DFT results

* beta-WSnO$_{4}$: AM05 hole mass (harmonic mean over directions) 4.410 m_e
* Ag$_{4}$SiGeS$_{6}$ (space group Cm), at 6 GPa: LDA hole mass (harmonic mean over directions) 0.817 m_e